Calculated properties

Calculations on otavite (cadmium carbonate) (R-3c) with RPBE yield a formation energy of -1.2 eV/atom. As measured, it has a formation enthalpy of -750.6 kJ/mol, or -1.556 eV/atom. With HSEsol, we obtain for holmium orthophosphate (HoPO4) (I4_1/amd) a highest vibrational frequency at Γ including longitudinal-transverse optical splitting of 1222 cm^-1.